DFT results

formula  functional  remark  result
Ge–As–Sb–Te glass (14 at.% Ge, 36 at.% As, 20 at.% Sb and 30 at.% Te)  r2SCAN+rVV10  a learned potential made the glass  density 5.473 g/cm3; E 25.8 GPa; mean coordination number 2.89; average bond distance 2.657 angstrom; ΔE_f 0.0808 eV per atom
Si-Al-O-N glass (cation ratio Si:Al = 92:8, N/(N+O) = 0.25)  r2SCAN with HSE06's shift  a learned potential made the glass  computed Tauc bandgap E_g 5.72 eV; index of refraction at 633 nm 1.617
Ta-Si-Y-O-N glass (cation ratio Ta:Si:Y = 38:37:25, N/(N+O) = 0.29)  a learned potential  -  density 5.581 g/cm3; atom density 72.90 atoms/nm³; mean coordination number (CN) of cations 5.21
SiBOx glass (Si:B = 95:5)  r2SCAN with HSE06's shift  a learned potential made the glass  computed Tauc bandgap E_g 8.22 eV; index of refraction at 633 nm 1.462